Q: What does r²SCAN give for L12 MnZn3?
A: The largest atomic moment is 3.55 μB, the magnetisation is 0.00 T, the size of the spin polarisation at Fermi level is 0.00 % and the lead of parallel spins over the best other order is -39 meV per magnetic atom.
Measurements on MnZn3 (α) find an ordered moment of 2.5 μB (for Mn, neutron diffraction).

Q: What does r²SCAN give for PbAs2O6 (P-31m, trigonal)?
A: The energy of formation is -1.39 eV per atom.

Task: estimate the r²SCAN result for Y5Ni2Bi (I4/mcm, tetragonal).
Answer: volume 25.0 Å³ per atom

Q: What does r²SCAN give for the (081) V5B6 surface (Cmmm, orthorhombic)?
A: The work function is 4.74 eV.

Task: estimate the r²SCAN result for Ti4MoC5 (P63/mmc, hexagonal).
Answer: energy of formation -0.85 eV per atom

Task: estimate the the RPA on the spins' coupling (on r²SCAN+U's orbitals) result for orthorhombic CaVO3 (Pnma).
Answer: lead of parallel spins by the RPA -37 meV per magnetic atom and coupling across one anion by the RPA -18.3 meV

Q: What does anisotropic Eliashberg theory in PBEsol give for Nb2Cr2C3 (C2/m, monoclinic)?
A: The superconducting temperature by anisotropic Eliashberg theory is 1.0 K.

Q: What does GGA-PBEsol give for the (001) TiSnSb surface (Fddd, orthorhombic)?
A: The surface energy is 1.13 J/m².